## isolated slab with 6 metal-atom layers built from bulk ferroelectric Pca21 ZrO$_{2}$ in the (100) orientation, polar axis c, 1×2 cell, bare, doped with 1 Sn for Zr per 51 Å² cell, dopants in the middle layers
one-shot HSE06 on r2SCAN+rVV10 orbitals and geometries results
remark: not checked against measurements; the doped film is only metastable
solution energy (taking up rutile SnO2 and giving off monoclinic ZrO2): 0.276 eV per Sn